First-principles data

Crystal; Symmetry; Functional; Result
GaAl2P3; I-4m2, tetragonal; PET-OMat-S (machine-learned potential); average volume per atom 21 Å³ per atom
ordered SiSe1.5S0.5; P21, monoclinic; rVV10; theoretical energy gap 2.0 eV
NaRhO2; R3m, rhombohedral; r2SCAN meta-GGA; "κl,avg (300 K) 29.88 W/(m·K); κL perpendicular to c at room temperature 40.44 W/(m·K); c-axis κ_lat at room temperature 8.754 W/(m·K); average lattice thermal conductivity of the isotopically pure crystal at room temperature 29.90 W/(m·K)"
Sn2HfSiO8; Cmmm; DFT (PBEsol); "direction-averaged hole mass mh (harmonic mean) 1.808 m_e; G_Hill 109.9 GPa; E_Hill 282.1 GPa; Voigt-Reuss-Hill Poisson ratio ν_VRH 0.283; longitudinal wave speed cL in a polycrystal 7.135 km s⁻¹"